Computed values

Si2GeSn (P-4m2), biaxially strained by +2% in the (001) plane, cell otherwise fixed / LDA / E_strain 9.391 meV per atom / average of the two in-plane principal stresses (tension taken as positive) 3.078 GPa
Pb3ZrTi2O9 (Cmmm) / r2SCAN / d_max from Pb to its first coordination shell 3.042 Å